Computed values

Compound & Space group & System & Functional & Result \\
\hline
B4P3Sb & Amm2 & - & GLLB-SC & theoretical minimum direct band gap 0.854 eV \\
PbZn3Te4 (lead zinc telluride) & R3m & - & DFT-HSE06 & theoretical E_g 1.2 eV \\
Ga4AlAs5 & Imm2 & - & HLE17 & directionally averaged hole effective mass (harmonic mean) 0.133 m0 \\
Mg2Hg2Te3Se & Fmm2 & - & B3LYP+SOC & mean atomic volume 34 Å³/atom \\
Li8Po3Te & Pm-3m & - & DFT-PBEsol & mean atomic volume 24 Å³/atom \\
LiInP (lithium indium phosphide) & P-3m1 & - & MS2 & theoretical E_g 0.7 eV \\
Sr2Bi2O2S3 & C2/m & - & r2SCAN+rVV10 & mean atomic volume 22 Å³/atom \\
MgTi2Ir intermetallic & Fm-3m & - & DFT-PBEsol & DOS near E_F (about ±0.2 eV) 1.034 states/eV per atom; mean carrier speed at the Fermi energy 2.067 10⁵ m/s; G_Hill 43.45 GPa; isotropic Young's modulus in the Voigt–Reuss–Hill (VRH) scheme 119.3 GPa; c11 198.5 GPa; c12 135.6 GPa \\
barium disilicide (BaSi2) & P6/mmm & under biaxial strain of -2% in the (11-20) plane & DFT-PBEsol & lowest optical phonon frequency at Γ (imaginary shown as negative) -50.46 1/cm \\
Ca2PbBr6 & C2/m & +2.4% biaxial strain in the (001) plane, other dimensions held & HSE06+D3(BJ) & theoretical E_g 4.2 eV \\
Ag2CdSiSSe3 & Cm & - & DFT (LDA) & G_Hill 17.14 GPa; isotropic Young's modulus in the Voigt–Reuss–Hill (VRH) scheme 47.21 GPa; VRH Poisson's ratio 0.378; v_L (polycrystal) 3.970 km/s; polycrystalline transverse sound velocity 1.761 km/s \\
ordered PbSe0.5Te0.5 & P3m1 & external pressure of 0.5 GPa & DFT-r2SCAN & lowest optical phonon frequency at Γ (imaginary shown as negative) 17.75 1/cm \\